Calculated properties

orthorhombic V-Cr compound V11Cr in Cmmm, #65; r2SCAN; calculated band-gap energy 0.00 eV